Computed values

Task: estimate the r2SCAN result for a substitutional Mo impurity at the Ge site (MoGe) in rutile germanium(IV) oxide in P4_2/mnm (in its lowest form at each charge) (remark: not checked against measurements).
Answer: charge-state transition level (2+/+) referenced to the VBM 0.06 eV, dε(+2/+1)/dP, referenced to the VBM -9 meV/GPa and rate of change with pressure of EC − ET for the (+2/+1) level 60 meV/GPa

Q: What does r2SCAN give for the F-H pair (F_i–H_i) in α-quartz silicon(IV) oxide (net spin 1 μB at charge +1 and 0 μB at charge 0, in a metastable form at charge 0) (remark: one charge would lose its carrier to a band; this method missed its lab check)?
A: The charge-state transition level (+/0) referenced to the VBM is -0.18 eV and the charge-state transition level (+/0) under the CBM is 6.78 eV.

Task: estimate the r2SCAN+rVV10 result for Nb on Mo's site beside O on S's site in free-standing monolayer 2H-MoS2 (remark: such values missed their lab check).
Answer: charge-state transition level (+/0) referenced to the VBM -0.23 eV, charge-state transition level (+/0) under the CBM 2.00 eV, defect level ε(+1/0) with respect to the vacuum level -6.39 eV, charge-state transition level (0/-) referenced to the VBM 0.64 eV, charge-state transition level (0/-) under the CBM 1.13 eV and defect level ε(0/-1) with respect to the vacuum level -5.52 eV

Q: What does r2SCAN+rVV10 + spin-orbit coupling give for Te-for-S substitution in a freestanding 1T-phase PtS2 monolayer (remark: such values missed their lab check)?
A: The charge-state transition level (+/0) referenced to the VBM is -0.29 eV, the charge-state transition level (+/0) under the CBM is 2.30 eV, the defect level ε(+1/0) with respect to the vacuum level is -6.89 eV, the charge-state transition level (0/-) referenced to the VBM is 2.32 eV, the charge-state transition level (0/-) under the CBM is -0.30 eV and the defect level ε(0/-1) with respect to the vacuum level is -4.28 eV.

Task: estimate the dielectric-dependent range-separated hybrid r2SCAN result for monolayer puckered GeSe (free-standing) containing Zn_Ge (remark: an unsure charge correction; such values missed their lab check).
Answer: charge-state transition level (2+/0) referenced to the VBM -0.26 eV, charge-state transition level (2+/0) under the CBM 2.91 eV and defect level ε(+2/0) with respect to the vacuum level -5.77 eV

Task: estimate the r2SCAN with HSE06 band edges + a polaron self-interaction correction result for a substitutional Mg impurity at the Ga site (MgGa) in β-gallium sesquioxide in C2/m (on the 4i site with 6 O neighbours at a mean 2.00 Å) (remark: the host's gap may be too narrow; this method missed its lab check).
Answer: charge-state transition level (0/-) referenced to the VBM 1.28 eV and charge-state transition level (0/-) under the CBM 2.92 eV
In experiments on Ga2O3 (β, C2/m), the defect level above the valence band is 1.05 eV (for Mg, acceptor, peak specific to Mg doping, approximate, PICTS).

Q: What does HSE06 give for the C-O pair (C_i–O_i) in elemental silicon (in its lowest form at each charge)?
A: The charge-state transition level (+/0) referenced to the VBM is 0.37 eV, the dε(+1/0)/dP, referenced to the VBM is -8 meV/GPa and the rate of change with pressure of EC − ET for the (+1/0) level is -10 meV/GPa.

Q: What does DD-r2SCAN give for the H-N pair (H_i–N_i) in aluminium nitride (in its lowest form at each charge) (remark: not checked against measurements)?
A: The charge-state transition level (+/0) referenced to the VBM is 2.40 eV, the dε(+1/0)/dP, referenced to the VBM is -7 meV/GPa and the rate of change with pressure of EC − ET for the (+1/0) level is 51 meV/GPa.

Task: estimate the r2SCAN with HSE06 band edges result for an interstitial Ni atom (Ni_i) in tritantalum pentanitride in Cmcm (remark: a lower state may be missing; less sure for a partly filled d or f shell).
Answer: charge-state transition level (3+/2+) referenced to the VBM 0.43 eV, charge-state transition level (3+/2+) under the CBM 1.84 eV, charge-state transition level (2+/+) referenced to the VBM 1.02 eV, charge-state transition level (2+/+) under the CBM 1.25 eV, charge-state transition level (+/0) referenced to the VBM 1.74 eV and charge-state transition level (+/0) under the CBM 0.53 eV

Q: What does HSE06 give for a substitutional Li impurity at the W site (LiW) in 2H-tungsten(IV) selenide (remark: a lower state may be missing)?
A: The charge-state transition level (0/-) referenced to the VBM is 0.49 eV, the charge-state transition level (0/-) under the CBM is 1.02 eV, the charge-state transition level (-/2-) referenced to the VBM is 0.95 eV and the charge-state transition level (-/2-) under the CBM is 0.56 eV.

Q: What does r2SCAN with HSE06 band edges + a polaron self-interaction correction give for a substitutional Mg impurity at the In site (MgIn) in InAl7N8 in Cm (an ordered alloy) (remark: the host's gap may be too narrow; this method missed its lab check)?
A: The charge-state transition level (0/-) referenced to the VBM is 1.01 eV and the charge-state transition level (0/-) under the CBM is 3.52 eV.

Task: estimate the G0W0 from r2SCAN + r2SCAN relaxation energies result for interstitial N in monoclinic ZrO2 in P21/c (remark: a lower state may be missing; a charge may not be stable; the host's gap may be too narrow; not converged with the cell's size; not checked against measurements).
Answer: charge-state transition level (0/-) referenced to the VBM 2.53 eV